Simulation summary

With harmonic transition-state theory on RPBE//rev-vdW-DF2, we obtain for the reaction MoHO$_{2}$I* + H* → MoO$_{2}$I* + H$_{2}$* on the Mo(110) surface (remark: a bond is so stretched that an adsorbate may be little more than its pieces; only an estimate, as no saddle converged) a log10 of the backward rate constant in s⁻¹ (300 °C, per site at unit coverages) of 9.4.